Calculated properties

crystal & space group & method & shear modulus [GPa] & Young's modulus [GPa] \\
\hline
GeMg3Se4 & Cmmm, orthorhombic & r2SCAN & 43 & 105 \\
GeHISi & P3m1, trigonal & r2SCAN+rVV10 & 17 & 43 \\
B6K & Pm-3m, cubic & r2SCAN & 113 & 266 \\
NaPS2Sc2 & P-3m1, trigonal & r2SCAN+rVV10 & 48 & 117 \\
OTaTi2Zr3 & Fd-3m, cubic & r2SCAN & 51 & 136 \\
CaSnTe2 & C2/c, monoclinic & r2SCAN+rVV10 & 26 & 66 \\
Ge2P2Pt & P2_1/c, monoclinic & r2SCAN & 76 & 190 \\
YAgO2 & P21/c & r2SCAN & 41 & 110 \\